Q: What does ωB97X-D3(BJ) give for gaseous C2H3Cl⁻ (doublet, in loosely held pieces, anion of: chloroethylene) (remark: the ion is at best metastable)?
A: The Cl partial atomic charge (Hirshfeld) is -0.83 e and the Hirshfeld spin on Cl is 0.01.

Q: What does ωB97X-D3(BJ) give for gaseous ClF3 (name: chlorine trifluoride)?
A: The Cl partial atomic charge (Hirshfeld) is 0.46 e, the min. signed Hirshfeld charge on one F atom is -0.21 e and the most positive F net atomic charge by Hirshfeld partitioning is -0.05 e.

Q: What does ωB97X-D3(BJ) give for gaseous HCl⁻ (doublet, in loosely held pieces, anion of: hydrogen chloride) (remark: the ion is at best metastable)?
A: The Cl partial atomic charge (Hirshfeld) is -0.77 e, the H partial atomic charge (Hirshfeld) is -0.23 e, the Hirshfeld spin on Cl is 0.28 and the Hirshfeld spin on H is 0.72.

Task: estimate the ωB97X-D3(BJ) result for gaseous HCl⁺ (doublet, cation of: hydrogen chloride).
Answer: Cl partial atomic charge (Hirshfeld) 0.73 e, H partial atomic charge (Hirshfeld) 0.27 e, Hirshfeld spin on Cl 0.98 and Hirshfeld spin on H 0.02